With DFT (r2SCAN), we obtain for a randomly mixed alloy of MgxCa1−xS (x = 0.246) (Fm-3m) an average Mg–S nearest-neighbor distance of 2.72 Å and an average Ca–S nearest-neighbor distance of 2.82 Å.
With DFT (r2SCAN), we obtain for a randomly mixed alloy of CaFe2Cu2Al8 (I4/mmm) an average Fe–Fe nearest-neighbor distance of 2.48 Å, an average Fe–Cu nearest-neighbor distance of 2.57 Å, an average Fe–Al nearest-neighbor distance of 2.58 Å, an average Cu–Cu nearest-neighbor distance of 2.54 Å and an average Cu–Al nearest-neighbor distance of 2.62 Å.
Calculations on a random alloy of Zn0.5Mg0.5GeP2 (I-42d) with DFT (r2SCAN) yield an average Zn–P nearest-neighbor distance of 2.39 Å and an average Mg–P nearest-neighbor distance of 2.50 Å.